r2SCAN+rVV10 with HSE06 band edges gives PtSn(10-11) [P6<sub>3</sub>/mmc] deposited on ZrSiO<sub>4</sub>(100) [I4<sub>1</sub>/amd] (remark: this method failed a lab check: a barrier's change between two metals on one substrate) a Schottky barrier Φ<sub>n</sub> of 2.28 eV and a Schottky barrier Φ<sub>p</sub> of 4.21 eV.

r2SCAN+rVV10 with HSE06 band edges gives Ti<sub>2</sub>AlN(0001) [P6<sub>3</sub>/mmc] deposited on BaAl<sub>2</sub>O<sub>4</sub>(0001) [P6<sub>3</sub>22] (remark: this method failed a lab check: a barrier's change between two metals on one substrate) a Schottky barrier Φ<sub>n</sub> of 1.06 eV and a Schottky barrier Φ<sub>p</sub> of 4.57 eV.

r2SCAN with HSE06 band edges predicts that 6H-SiC(000-1) contacted by MgIn (remark: this method failed its lab check) has a Schottky barrier Φ<sub>n</sub> of 1.10 eV and a Schottky barrier Φ<sub>p</sub> of 1.81 eV.

r2SCAN with HSE06 band edges predicts that SiGe(110) contacted by Y has a Schottky barrier Φ<sub>n</sub> of 0.51 eV and a Schottky barrier Φ<sub>p</sub> of 0.53 eV.

r2SCAN+rVV10 with HSE06 band edges gives Tl(0001) on SiC(10−10) (4H structure) a Schottky barrier Φ<sub>n</sub> of 1.70 eV.

r2SCAN+rVV10 with HSE06 band edges predicts that 1L-WSSe (Se side down) on a Ti<sub>3</sub>C<sub>2</sub>Cl<sub>2</sub> electrode (remark: this method failed a lab check: a barrier's change between two contacts, against spectra) has a Schottky barrier Φ<sub>n</sub> of 1.326 eV and a Schottky barrier Φ<sub>p</sub> of 0.604 eV.

r2SCAN+rVV10 with HSE06 band edges predicts that Cr(110) [Im-3m] deposited on Si<sub>2</sub>N<sub>2</sub>O(110) [Cmc2<sub>1</sub>] (remark: this method failed a lab check: a barrier's change between two metals on one substrate) has a Schottky barrier Φ<sub>n</sub> of 3.78 eV and a Schottky barrier Φ<sub>p</sub> of 2.87 eV.

r2SCAN+rVV10 with HSE06 band edges gives 1L-SnS<sub>2</sub> on an In(101) electrode (remark: this method failed a lab check: a barrier's change between two contacts, against spectra) a Schottky barrier Φ<sub>n</sub> of 0.155 eV and a Schottky barrier Φ<sub>p</sub> of 2.308 eV.

r2SCAN with HSE06 band edges gives AlN(10-10) contacted by LaB<sub>6</sub> (remark: this method failed its lab check) a Schottky barrier Φ<sub>n</sub> of 2.48 eV and a Schottky barrier Φ<sub>p</sub> of 3.13 eV.

r2SCAN with HSE06 band edges predicts that GaN(10-10) contacted by NbAl<sub>3</sub> (remark: this method failed its lab check) has a Schottky barrier Φ<sub>n</sub> of 0.85 eV and a Schottky barrier Φ<sub>p</sub> of 2.31 eV.

r2SCAN+rVV10 with HSE06 band edges gives TiN(001) on Mg-ended KMgF3(001) (cubic perovskite structure) a Schottky barrier Φ<sub>n</sub> of 2.95 eV.

r2SCAN+rVV10 with HSE06 band edges gives 1L-MoSSe (S side down) on a ZrTe<sub>2</sub> electrode (remark: this method failed a lab check: a barrier's change between two contacts, against spectra) a Schottky barrier Φ<sub>n</sub> of 0.624 eV and a Schottky barrier Φ<sub>p</sub> of 1.323 eV.

r2SCAN with HSE06 band edges predicts that Si(001) contacted by Y<sub>5</sub>Si<sub>3</sub>, with segregated H (remark: this method failed its lab check) has a Schottky barrier Φ<sub>n</sub> of 0.10 eV and a Schottky barrier Φ<sub>p</sub> of 1.02 eV.

r2SCAN+rVV10 with HSE06 band edges gives Pt(100) [Fm-3m] deposited on RbI(100) [Fm-3m] (remark: this method failed a lab check: a barrier's change between two metals on one substrate) a Schottky barrier Φ<sub>n</sub> of 1.76 eV and a Schottky barrier Φ<sub>p</sub> of 2.85 eV.

r2SCAN+rVV10 with HSE06 band edges predicts that Fm-3m LaS(100) on Pm-3m SrZrO3(100) (remark: this method failed a lab check: a barrier's change between two metals on one substrate) has a Schottky barrier Φ<sub>n</sub> of 0.20 eV and a Schottky barrier Φ<sub>p</sub> of 4.64 eV.

r2SCAN with HSE06 band edges gives AlGaN<sub>2</sub>(000-1) contacted by CaSi (remark: this method failed its lab check) a Schottky barrier Φ<sub>n</sub> of 2.12 eV and a Schottky barrier Φ<sub>p</sub> of 2.07 eV.

r2SCAN with HSE06 band edges gives SiGe(001) contacted by InP<sub>3</sub> (remark: this method failed its lab check) a Schottky barrier Φ<sub>n</sub> of 1.04 eV and a Schottky barrier Φ<sub>p</sub> of 0.00 eV.

r2SCAN with HSE06 band edges predicts that Si(110) contacted by NiSi, with segregated Ti (remark: this method failed its lab check) has a Schottky barrier Φ<sub>n</sub> of 0.38 eV and a Schottky barrier Φ<sub>p</sub> of 0.74 eV.

r2SCAN with HSE06 band edges predicts that GaN(10-10) contacted by BaSi (remark: this method failed its lab check) has a Schottky barrier Φ<sub>n</sub> of 1.00 eV and a Schottky barrier Φ<sub>p</sub> of 2.16 eV.

r2SCAN with hybrid band edges gives a-Sc<sub>2</sub>Zr<sub>2</sub>O<sub>7</sub>/GaN (remark: a learned potential made the glass; this method failed a lab check: barrier for electrons) a conduction band lineup (Sc<sub>2</sub>Zr<sub>2</sub>O<sub>7</sub> measured from GaN) of 1.625 eV.

r2SCAN+rVV10 with HSE06 band edges predicts that P-62m Pd2Si(0001) on F-43m BP(111)B (remark: this method failed a lab check: a barrier's change between two metals on one substrate) has a Schottky barrier Φ<sub>n</sub> of 1.55 eV and a Schottky barrier Φ<sub>p</sub> of 0.40 eV.

r2SCAN+rVV10 with HSE06 band edges gives Os(0001) on ZrO<sub>2</sub>(210) (polar orthorhombic hafnia structure) a Schottky barrier Φ<sub>n</sub> of 2.39 eV.

r2SCAN with HSE06 band edges gives HfSi on AlSb(001) (remark: this method failed a lab check: a barrier's change between two contacts on one III–V crystal; this method failed a lab check: a barrier's change between two nitrides or other such compounds on Si or Ge) a Schottky barrier Φ<sub>n</sub> of 1.06 eV and a Schottky barrier Φ<sub>p</sub> of 0.51 eV.

r2SCAN with hybrid band edges predicts that a-Hf<sub>0.8</sub>Er<sub>0.2</sub>O<sub>1.9</sub>/InP (remark: a learned potential made the glass; this method failed its lab check; 4f levels left out) has a conduction band lineup (Hf<sub>0.8</sub>Er<sub>0.2</sub>O<sub>1.9</sub> measured from InP) of 2.725 eV and a valence band lineup (InP measured from Hf<sub>0.8</sub>Er<sub>0.2</sub>O<sub>1.9</sub>) of 2.181 eV.

r2SCAN with hybrid band edges gives amorphous Al2O3 on monolayer MoSe2 (remark: a learned potential made the glass; this method failed its lab check) a conduction band lineup (Al<sub>2</sub>O<sub>3</sub> measured from MoSe<sub>2</sub>) of 1.674 eV and a valence band lineup (MoSe<sub>2</sub> measured from Al<sub>2</sub>O<sub>3</sub>) of 3.777 eV.

r2SCAN with hybrid band edges predicts that amorphous Hf0.8Al0.2O1.16N0.5 on 4H-SiC (remark: a learned potential made the glass; this method failed a lab check: barrier for electrons) has a conduction band lineup (Hf<sub>0.8</sub>Al<sub>0.2</sub>O<sub>1.16</sub>N<sub>0.5</sub> measured from 4H-SiC) of 0.06 eV.

r2SCAN with HSE06 band edges gives 4H-SiC(000-1) contacted by OsO<sub>2</sub> (remark: this method failed its lab check) a Schottky barrier Φ<sub>n</sub> of 0.68 eV and a Schottky barrier Φ<sub>p</sub> of 2.45 eV.

r2SCAN+rVV10 with HSE06 band edges gives Mo(110) on LiTaO<sub>3</sub>(10−10) (lithium niobate structure) a Schottky barrier Φ<sub>n</sub> of 0.93 eV.

r2SCAN+rVV10 with HSE06 band edges gives ZrTe(10-10) [P-6m2] deposited on CuCrO<sub>2</sub>(1-102) [R-3m] (remark: this method failed a lab check: a barrier's change between two metals on one substrate) a Schottky barrier Φ<sub>n</sub> of 2.03 eV and a Schottky barrier Φ<sub>p</sub> of 1.23 eV.

r2SCAN with HSE06 band edges predicts that WSi2 on Si(111), with segregated Ir (remark: this method failed its lab check) has a Schottky barrier Φ<sub>n</sub> of 0.77 eV and a Schottky barrier Φ<sub>p</sub> of 0.35 eV.

r2SCAN with HSE06 band edges gives GaN(0001) contacted by Mg<sub>2</sub>Cu (remark: this method failed its lab check) a Schottky barrier Φ<sub>n</sub> of 1.04 eV and a Schottky barrier Φ<sub>p</sub> of 2.11 eV.

r2SCAN with HSE06 band edges gives Ge(111) contacted by Cr<sub>3</sub>Ga (remark: this method failed its lab check) a Schottky barrier Φ<sub>n</sub> of 0.63 eV and a Schottky barrier Φ<sub>p</sub> of 0.02 eV.